Calculated properties

compound & space group & case & theory & remark & result \\
\hline
Ge$_2$Sb$_2$Se$_5$ & P-3m1 & $\mathrm{V_{Se}}^{0}$ defect, 2d position, fractional coordinates 1/3, 2/3, 0.8, selenium-rich environment & r2SCAN+rVV10 & - & defect formation energy 1.62 eV \\
AgCuIn2S4 & I-42m & (103) surface, ending in half a plane of Ag over S & r2SCAN & - & calculated gap at face 0.31 eV \\
cubic diindium trioxide & - & $\mathrm{Sn_{In}}$-$\mathrm{V_{O}}$ pair & HSE06 & - & binding energy (positive if they attract) (Fermi level at the host's own trapped hole's level) -0.94 eV; binding energy (positive if they attract) (Fermi level at mid-gap) -0.94 eV; binding energy (positive if they attract) (Fermi level at the conduction band's bottom) -0.05 eV; binding energy (positive if they attract) (between neutral defects) -0.05 eV \\
BaAl$_4$Sb$_2$O$_{12}$ & I4/m & (100) facet, terminated by 3 O, with Al$_4$Sb$_2$O$_6$ beneath & r2SCAN & - & filled surface states above valence top 0.90 eV; empty surface states below conduction bottom 0.78 eV; tensile surface stress averaged over directions 2.0 N/m \\
TmCuSi & P63/mmc & (0001) surface, ending in half a plane of Tm over CuSi & r2SCAN & - & surface energy 1.77 J/m² \\
tricobalt boride (Co$_3$B) & Pnma & (110) facet, CoB-terminated, with 4 Co beneath & r2SCAN & - & moment within spheres of topmost atoms (Co) 1.81 μB \\
YMgInTe$_3$ & Cmcm & (010) facet, In-terminated, with 2 Te beneath & r2SCAN+rVV10 & - & outer atoms move out from slab middle (In) -0.23 Å \\
ZnGaAsS & R3m & $\mathrm{N_{S}}$ defect, at the chemical potential limit most favorable to the defect & r2SCAN with HSE06 band edges & - & formation energy with Fermi level in mid gap 0.80 eV \\
Sr3Ga3N5 & P-1 & (100) surface, ending in N over 2 Sr, from the bulk band edges & r2SCAN & - & electron affinity 1.30 eV \\
Sr11Ga4Sn3 & Fm-3m & dilute Ta solute & r2SCAN & it replaces Sr & heat of solution at saturation 2.55 eV; change of volume -36.9 Å³ per solute atom; solute moment 3.2 μB \\
NiAs-type nickel bismuthide & - & (0001) facet, terminated by a half layer of Bi, with Ni beneath & r2SCAN & - & surface energy 1.07 J/m² \\
Mg$_2$FeIr$_5$B$_2$ & P4/mbm & (100) facet, Mg-terminated, with Ir beneath & r2SCAN & - & work function 4.55 eV \\